anti-Ruddlesden-Popper Sr4Sb2O (I4/mmm) by r2SCAN+rVV10 => bulk modulus B 47 GPa
ordered CdSnSb$_{1.5}$As$_{0.5}$ (C2, no. 5) by r2SCAN+rVV10 => bulk modulus B 48 GPa
Cu$_{15}$O$_{16}$ (C2/m, no. 12) by r2SCAN => bulk modulus B 138 GPa
RbGaTe2 (I-42d) by PBEsol => bulk modulus B 19 GPa
LaY$_{3}$Hf$_{2}$Ta$_{2}$N$_{10}$ (P1, no. 1) by r2SCAN => bulk modulus B 149 GPa
Cr$_{3}$Mo$_{2}$O$_{12}$ (Pbcn, no. 60) by r2SCAN => bulk modulus B 61 GPa
Nb4V6Pt5B18 (P-3m1) by r2SCAN => bulk modulus B 274 GPa
Ta2WC3 (P-6m2) by r2SCAN => bulk modulus B 353 GPa
Zr$_{5}$Cd$_{4}$SnB$_{8}$ (R3m, no. 160) by PBEsol => bulk modulus B 136 GPa
In$_{4}$S$_{3}$Cl$_{3}$ (P-31m, no. 162) by r2SCAN+rVV10 => bulk modulus B 22 GPa
hexagonal NaTaW2N4 (P6_3/mmc, no. 194) by r2SCAN => bulk modulus B 249 GPa
Ti$_{4}$TaW$_{5}$N$_{10}$ (Cm, no. 8) by r2SCAN => bulk modulus B 357 GPa
LaSn$_{2}$Se$_{2}$I$_{3}$ (Cmcm, no. 63) by r2SCAN => bulk modulus B 16 GPa
Lu2O2(CN2) (P-3m1) by r2SCAN => bulk modulus B 141 GPa
HfTaNbC$_{3}$ (Imm2, no. 44) by PBEsol => bulk modulus B 305 GPa
Ta$_{2}$W$_{7}$ (P-1, no. 2) by r2SCAN => bulk modulus B 292 GPa
Ta$_{48}$Ge$_{15}$Sb (P1, no. 1) by r2SCAN => bulk modulus B 206 GPa
Ca$_{2}$MgV$_{4}$Si$_{8}$O$_{22}$F$_{2}$ (C2/m, no. 12) by r2SCAN+U => bulk modulus B 82 GPa
ordered TiFe$_{2}$Ge$_{0.5}$Si$_{0.5}$ (P4/mmm, no. 123) by PBEsol => bulk modulus B 243 GPa
Ni$_{2}$FeSb (P4/nmm, no. 129) by r2SCAN => bulk modulus B 58 GPa
Ge$_{2}$MoO$_{6}$ (Pbcn, no. 60) by r2SCAN+U => bulk modulus B 253 GPa
Li$_{2}$MgB$_{4}$C$_{4}$ (C2/m, no. 12) by r2SCAN+rVV10 => bulk modulus B 163 GPa
SrNb$_{2}$O$_{3}$ (I4/mmm, no. 139) by r2SCAN => bulk modulus B 172 GPa
CuZrO3 (P21/c) by r2SCAN+U+rVV10 => bulk modulus B 186 GPa